DFT results

At the HSE06+D3(BJ) level, Bi6Sb6O6AsS11 [Cmm2, orthorhombic] (remark: doubtful) shows a largest spin moment on one atom of 0.026 μB. According to SCAN+rVV10, Li5RuO4 [C2/m] has a largest spin moment on one atom of 2.270 μB. At the r2SCAN level, a neutral Ac interstitial in AcCuTeO6 [P312] (27-atom cell) shows a largest spin moment on one atom of 0.675 μB. At the HISS level, the RbMgCrBr6 (11-20) surface [P312, trigonal] (6.6 Å slab) shows a largest spin moment on one atom of 2.970 μB. At the HSE12s level, Mn2CoO6 [C2/m] (remark: not the ground state) shows a largest spin moment on one atom of 2.918 μB. At the r2SCAN level, the MnOF2 (010) surface [P2_1/c, monoclinic] (7.4 Å slab) shows a largest spin moment on one atom of 4.042 μB. At the r2SCAN level, Mo2InGaO8 [C2, monoclinic] shows a largest spin moment on one atom of 0.863 μB. According to PBEsol, the (100) surface of UPd2Ge2 [I4/mmm] (8.2 Å film) (remark: not the ground state; doubtful: the result may have an error that comes from the set-up or the analysis) has a largest spin moment on one atom of 2.427 μB. According to HSE06, the CuZn2P2O8 (001) surface [P-1, triclinic] (6.1 Å slab) has a largest spin moment on one atom of 0.764 μB. According to PBEsol, the MgZn2-type UNi2 (10-10) surface (12.6 Å slab) (remark: doubtful) has a largest spin moment on one atom of 1.422 μB. According to PBEsol+U, Rb6Ag3Cr3Se2Cl16 [P1, triclinic] (distant dopant pair) has a largest spin moment on one atom of 3.107 μB. At the N12-SX level, a (010)-oriented film of lead(IV) sulfide (PbS2) (ca. 10 Å thick, outermost lead exchanged for manganese) shows a largest spin moment on one atom of 4.408 μB.